When TiWNi4 intermetallic (space group C2/m, No. 12) (+1% biaxial strain in the (010) plane) is calculated with MACE-MPA-0 (machine-learned potential), the energy relative to the unstrained cell is 2.086 meV/atom and the mean in-plane stress, positive in tension is 2.694 GPa.
We ran PBEsol on In3GaO6 (indium gallium oxide) (space group R3, No. 146) (-1% biaxial strain in the (0001) plane) and found that its energy relative to the unstrained cell is 2.770 meV/atom and its mean in-plane stress, positive in tension is -3.508 GPa.
We ran PBEsol on Ni2In3 (space group P-3m1) (+1% biaxial strain in the (11-20) plane) (remark: doubtful) and found that its energy relative to the unstrained cell is 1.772 meV/atom.
We ran LAK on Ag2CuSn intermetallic (space group P21/m, No. 11) (+4.5% biaxial strain in the (100) plane) (remark: doubtful: it includes the strain energy of another functional's geometry) and found that its energy relative to the unstrained cell is -29.99 meV/atom.
We ran PBEsol on half-Heusler TiCoAs (space group F-43m, No. 216) (+4.5% shear strain between [001] and [110]) and found that its energy relative to the unstrained cell is 9.010 meV/atom and its shear stress is 4.519 GPa.
When Tl2BiSbS4 (space group C2/m, No. 12) (+3% shear strain between [100] and [010]) is calculated with PET-OMAD-S (machine-learned potential), the energy relative to the unstrained cell is 2.509 meV/atom and the shear stress is 1.044 GPa.
When a two-dimensional (2D) nanosheet of GeBiSbTe4 (-2% biaxial strain in its plane) is calculated with PBE, the energy relative to the unstrained cell is 6.141 meV/atom and the mean in-plane stress, positive in tension is -2.230 N/m.
When SnGe2Si2 (space group R3m, No. 160) (-2.4% biaxial strain in the (0001) plane) is calculated with PET-OMAD-S (machine-learned potential), the energy relative to the unstrained cell is 9.568 meV/atom and the mean in-plane stress, positive in tension is -2.497 GPa.
When FePt2Ni4 intermetallic (space group R-3m, No. 166) (-0.8% biaxial strain in the (0001) plane) is calculated with EAM (force field), the energy relative to the unstrained cell is 1.712 meV/atom and the mean in-plane stress, positive in tension is -2.852 GPa.
We ran PBEsol on ZrNbO4 (zirconium niobium oxide) (space group P-4m2, No. 115) (+0.75% biaxial strain in the (001) plane) and found that its energy relative to the unstrained cell is 2.040 meV/atom and its mean in-plane stress, positive in tension is 4.404 GPa.
When cubic barium zirconate (space group Pm-3m, No. 221) (+1.6% biaxial strain in the (110) plane) is calculated with LDA, the energy relative to the unstrained cell is 7.221 meV/atom and the mean in-plane stress, positive in tension is 5.084 GPa.
We ran PBEsol on InGa4Al3Sb8 (space group R3m) (+1.2% biaxial strain in the (10-10) plane) and found that its energy relative to the unstrained cell is 2.486 meV/atom and its mean in-plane stress, positive in tension is 1.148 GPa.